Computed values

| crystal | case | theory | remark | result |
|---|---|---|---|---|
| bare Cu(111) | reaction HexSH → SH* + C6H13* (HexSH = hexanethiol), 0.88 nm² cell, gas at 10 Pa | transition-state theory on rev-vdW-DF2//r2SCAN+rVV10 | this method missed its lab check on sticking probabilities; crowded by its periodic images; with estimated vibrations | log10 of the rate constant from the adsorbed state in s⁻¹ at 250 °C 3.6 |
| gas-phase reaction TeH(iBu) → TeH2 + Me2C=CH2 | - | transition-state theory on ωB97M(2)//PBE0-D3(BJ) | not checked against measurements | log10 of the high-pressure-limit unimolecular rate constant k∞ in s⁻¹ at 200 °C -9.6; log10 of the high-pressure-limit unimolecular rate constant k∞ in s⁻¹ at 300 °C -5.3; log10 of the high-pressure-limit unimolecular rate constant k∞ in s⁻¹ at 400 °C -2.2 |
| solid Al(hfac)3 | molecular crystal, space group P21/c, 4 formula units per primitive cell, hypothetical packing copied from the Cr analogue | PBE0-D4//rev-vdW-DF2 | the same calculation in rev-vdW-DF2 missed its lab check on differences between like compounds | static sublimation energy without vibrational contributions 102.3 kJ/mol; molar enthalpy of sublimation at T = 298 K 96.4 kJ/mol; DFT-D4 dispersion term in the electronic sublimation energy 126.1 kJ/mol |
| Hf0.5Zr0.5O2 in space group Pca2₁ (No. 29) | (111) film with ε_xx = ε_yy = -2% in the film plane, one Hf16Zr16O64 SQS supercell, all polar units switched together via the tetragonal phase | r2SCAN+rVV10 | - | anion switching displacement relative to the cations (mean) 0.603 Å; average effective charge carried by an anion during switching -1.97 e |
| gas-phase reaction Nb(OtBu)5 + NH3 → Nb(NH2)(OtBu)4 + tBuOH | - | r2SCAN-D4//PBE0-D3(BJ) | not checked against measurements; the saddle lies below the separated products; the barrier from the reactants' complex may be much higher | enthalpy of activation at 298 K (one step, relative to separated reactants) 12.5 kJ/mol |
| ordinary Al–O bond in the vicinity of the interface of amorphous Al2O3 on amorphous InGaZn4O7 | 1.3 Å into the amorphous Al2O3 from interface 2, total charge 0, reaction: among the atoms of Al-O + HF, a step that breaks Ga-O, In-O, Zn-F, Zn-O, O-Al, O-H, Al-O and Al-O and forms In-O, Zn-O, O-Al, O-H, O-Al, Al-O, Al-F and Al-F | RPBE + transition-state theory with a kT/h prefactor | one path at one site in one model; a more direct path may be much lower; more than one step, with one saddle converged; not checked against measurements | log10(k_forward [s⁻¹]), ZPE included, at 125 °C -6.5; log10(k_forward [s⁻¹]), ZPE included, at 400 °C 1.7; log10 of the ZPE-corrected reverse rate constant in s⁻¹ at 125 °C -5.2; log10 of the ZPE-corrected reverse rate constant in s⁻¹ at 400 °C 2.4 |
| Sr-doped monoclinic HfO2 (P21/c) with Sr on 3.12% of cation sites and charge-compensating vacancies on 1.56% of O sites | epitaxially strained to the (111) plane of the polar phase at +1% biaxial strain, in its own lowest-energy orientation, single Hf31SrO63 SQS | DFT (r2SCAN) | not checked against measurements | direction-averaged clamped-strain static permittivity 18.7; strain-clamped static relative permittivity normal to the film, long axis at about 55° and twofold axis at about 55° to the normal, which lies in the obtuse angle 20.6; mean optical dielectric constant 4.66; smallest eigenvalue of the static ε_r tensor at zero strain change 16.0; intermediate principal static dielectric constant (strain-clamped) 19.4; largest principal static relative permittivity ε^S 20.8 |
| *CH2CCHCCH2 → *CH2CCHCCH + *H on RuAl(100) (Al-terminated) | - | harmonic transition-state theory on optB88-vdW//rev-vdW-DF2 | the same calculation in rev-vdW-DF2 missed its lab check on barriers | log10 of the forward rate constant in s⁻¹ at 200 °C 1.4; log10 of the forward rate constant in s⁻¹ at 300 °C 3.3; log10 of the forward rate constant in s⁻¹ at 400 °C 4.6; log10 of the site-normalized backward rate constant in s⁻¹ at unit coverages, 300 °C 6.5 |
| amorphous mixed oxide of indium, gallium and zinc in the atomic proportions 2:3:1 | Ga atom (neighbours O at 1.84, 1.86, 1.89 and 1.95 Å; nearest metal Zn at 2.83 Å), defect-free quenched configuration #2 | HSE06 ΔSCF on r2SCAN geometries | not checked against measurements; a learned potential made the glass | ΔBE(Ga 2p) relative to the Ga mean in the defect-free film 0.52 eV |
| bixbyite Y2O3 | O(i), charge -1, spin 1/2, about C1 symmetry, nucleus: Y with 7 O at 2.26 to 2.38 Å, 2.26 Å from the atom with the most spin, mean of 2 alike | r2SCAN on HSE06 geometries | this charge is never the stable one; the isotropic part lacks core polarization | ⁸⁹Y isotropic hyperfine coupling constant 6.16 MHz; ⁸⁹Y dipolar hyperfine coupling constant T (A∥ = A_iso + 2T) -0.65 MHz |
| the reaction MoOCl3* + Si* → MoOCl2* + SiCl* on Mo(110) | - | harmonic transition-state theory on r2SCAN+rVV10//rev-vdW-DF2 | the same calculation in rev-vdW-DF2 missed its lab check on barriers | log10 of the forward rate coefficient in s⁻¹ per surface site at 200 °C, for unit coverages of the reactants -1.6; log10 of the forward rate coefficient in s⁻¹ per surface site at 300 °C, for unit coverages of the reactants 1.0; log10 of the forward rate coefficient in s⁻¹ per surface site at 400 °C, for unit coverages of the reactants 2.7; log10 of the site-normalized backward rate constant in s⁻¹ at unit coverages, 300 °C 5.6 |
| Ag_6 on fully CH3-terminated Si(111) (one CH3 on each top Si atom) | lowest-energy geometry found, no chemical reaction with the support | r2SCAN+rVV10 | this method missed its lab check | energy per atom to break the cluster up completely into isolated adatoms on the surface 1.48 eV; formation energy per metal atom (reference: bulk metal) 1.44 eV; cohesive energy per atom of the adsorbed cluster, including its bonding to the surface, vs. free atoms (positive = bound) 1.73 eV; fragmentation energy into adsorbed clusters of 4 and 2 atoms 2.33 eV; fragmentation energy into adsorbed clusters of 3 and 3 atoms 3.31 eV |
| subsurface interstitial O under the stepped Ru(10-15) surface | 1.0 O atoms/nm², most stable site up to 2.15 Å deep | rev-vdW-DF2 | this method missed its lab check on pure metals | absorption energy (O referenced to gas-phase H2O − H2, negative = exothermic) 2.02 eV; relative energy vs. surface O 2.88 eV |
| inward diffusion of C at the stepped Ir(211) surface | 1.4 C atoms/nm², from its most stable site on the surface to that up to 2.15 Å deep | rev-vdW-DF2 | - | overall electronic energy barrier (w/o ZPVE) 1.23 eV; shift in activation energy due to zero-point vibrations -0.02 eV; rate prefactor ν at 300 °C 8.2e+12 s⁻¹ |
| a free-standing (100) film of 6 cation layers cut from brookite (Pbca) TiO2 | indexed on a 9.2 × 5.4 × 5.1 Å cell, at +2% biaxial strain, bare | r2SCAN+rVV10 | not checked against measurements; the k-mesh can miss a band edge | ionisation potential averaged over the two faces 8.13 eV; E_ea averaged over the two sides 5.45 eV; calculated energy band gap (counting any surface states) 2.68 eV |
| Σ75 (7-51)[11-2] symmetric tilt grain boundary in fluorite CoSi2 | - | r2SCAN + Landauer transport | this method missed its lab check on pure metals' clean boundaries; a lower structure may exist | resistance-area product 1.67 fΩ m²; 1 − T̄ (T̄ = mean electron transmission probability) 57.3 %; area-normalised Landauer conductance, G/A 0.3431 ×10¹⁵ S/m² |
| filled beta-Mn-type Mo3Ni2N | r2SCAN lattice parameters and atomic positions | LAK | - | ballistic conductance per unit area across the (001) plane 0.182 ×10¹⁵ S/m²; ballistic conductance per unit area across the (110) plane 0.168 ×10¹⁵ S/m²; ballistic conductance per unit area across the (111) plane 0.175 ×10¹⁵ S/m² |
| a free-standing (01-12) film of 8 cation layers cut from α (corundum, R-3c) Al2O3 | indexed on a 4.8 × 4.8 × 13.0 Å cell, with 1 HCl taken up on each face per 24 Å² cell | r2SCAN+rVV10 | not checked against measurements; sensitive to the arrangement of H | magnitude of the vacuum-level offset between the two faces 0.00 eV; change in ionization potential relative to the bare film (from the bulk VBM, averaged over both surfaces) 1.82 eV |
| amorphous In-Zn mixed oxide with a molar In-to-Zn ratio of 1:1 | O atom (neighbours In at 2.12 Å (which has 5 O), In at 2.24 Å (6 O), In at 2.26 Å (5 O), In at 2.30 Å (6 O); 6.18 Å from the defect) at an O vacancy holding one H (charge 0; as H on metal; the missing O was bonded to 2 In and 2 Zn; nearest metals In at 2.0 Å, Zn at 2.1 Å, In at 2.2 Å, Zn at 2.3 Å and Zn at 3.0 Å) | DFT (r2SCAN) | not checked against measurements; a learned potential made the glass; it may ionize in a larger cell; this form is never the stable one in HSE06 | ¹⁷O Fermi contact term -54.0 MHz; ¹⁷O hyperfine coupling A_xx (smallest-magnitude principal value) -42.3 MHz; principal ¹⁷O HFCC (middle in magnitude) -42.7 MHz; ¹⁷O HFC tensor principal value of greatest magnitude -77.1 MHz |
| 3C-SiC | In(Si), defect charge of -1 | r2SCAN + T-matrix | not checked against measurements; the defect's scattering is probably a little low; a weak resonance can come from the cell's size | resonant frequency of phonon–defect scattering 4.4 THz |
| polar orthorhombic (Pca21) Hf0.5Zr0.5O2 with Ge on 6.25% of the cation sites and uncompensated vacancies on 1.56% of the O sites | stress-free, one quasi-random Hf15Zr15Ge2O63 cell, uniform polarization reversal with the polar and spacer layers swapping roles | DFT (r2SCAN) | not checked against measurements; another path to the same state is lower | activation barrier for ferroelectric switching 56.4 meV per formula unit |
| perovskite CaTiO3 with 2 Ta for Ti and 1 Ca vacancy in 8 formula units | lowest arrangement found, stress-free, space group P1, pseudocubic axes a ≤ b ≤ c, single domain at 0 K and fixed strain | r2SCAN+rVV10 with PBEsol's Born charges and ε∞ | this method missed its lab check; the cell is polar, so this may be a frozen ferroelectric's response; r2SCAN+rVV10 overestimates undoped CaTiO3's permittivity | average static dielectric constant 92.8; a-axis static dielectric constant 108; b-axis static dielectric constant 117; c-axis static κ 52.7 |
| gaseous [AlF3]2 | name: aluminium trifluoride dimer | CCSD(T)//ωB97X-D3(BJ) | - | vertical ionisation energy (VIE) 15.68 eV; adiabatic ionization energy 14.07 eV |
| B2 adsorbed on Al-terminated γ-TiAl(110) | - | optB88-vdW//rev-vdW-DF2 | the same calculation in rev-vdW-DF2 missed its lab check | ΔE_form (ref. BH3(g) and H2(g)) -1.52 eV |
| ionizing collision of an electron with a free GaF molecule yielding Ga + F⁺ + 2e | - | B2GP-PLYP-D3(BJ)//ωB97X-D3(BJ) | not checked against measurements | 0 K thermochemical threshold energy 23.35 eV |
| amorphous Si2N2O with 1.7 NH2, 3.4 OH and 3.4 NH per nm² | SiHCl3 adsorbed, 1.18 nm² cell | r2SCAN+rVV10 | not checked against measurements; includes a surface proton's move; one patch of a glass that a learned potential made; the slab has a lower form | adsorption energy of the intact molecule, negative when bound -0.54 eV |
| the reaction Al(CH3CH(CH2)CH3)2(acac)* → Al(CH3CH(CH2)CH3)2* + acac* on Al/Ni-terminated NiAl(110) | acac: acetylacetonate | harmonic transition-state theory on RPBE//rev-vdW-DF2 | only an estimate, as no saddle converged; the reactant is unbound in this method, so this means little | log10 of the forward rate constant in s⁻¹ at 200 °C 6.1; log10 of the forward rate constant in s⁻¹ at 300 °C 7.7; log10 of the forward rate constant in s⁻¹ at 400 °C 8.7 |
| the reaction AlCl3I* → AlCl3* + I* on Al/Sc-terminated Al3Sc(111) | - | RPBE//rev-vdW-DF2 | this method puts whole depositions too far uphill | reaction energy with each species adsorbed separately -0.54 eV |
| the gas-phase dissociative electron attachment e⁻ + HfCl3Br → HfCl3 + Br⁻ | - | B2GP-PLYP-D3(BJ)//ωB97X-D3(BJ) | not checked against measurements | 0 K thermochemical threshold energy 1.37 eV |
| gas-phase reaction MoO2Br2 + Si(OH)(OSiH3)3 → MoO2(OSi(OSiH3)3)Br + HBr | second reactant: a molecular model of a lone silanol; surface modeled: silica | PBE0-D3(BJ)//ωB97X-D3(BJ) | not checked against measurements | enthalpy of activation at 298 K (singlet pathway, from separated reactants) 24.4 kJ/mol |
| surface reaction CH3NHCH2_ads → CH3NHCH_ads + H_ads on CoAl(110), Al/Co termination | - | RPBE//rev-vdW-DF2 | - | activation energy from the adsorbed reactant 0.27 eV |
| dried a-SiO2 with strained, exposed Si sites and 1.4 free OH/nm² | inhibitor layer of (dimethylamino)trimethylsilane (bound by SiMe3(NMe2) → SiC3H9* + C2H6N*, opening a bond of the surface), 1.45 nm² periodic slab model | rev-vdW-DF2//r2SCAN+rVV10 | r2SCAN+rVV10 missed its lab check on layers' densities and losses; one more molecule would fit; one patch of a glass that a learned potential made; the slab has a lower form | θ_sat, until sites run out or further molecules gain over 1.0 eV less than the first 0.7 molecules per nm² |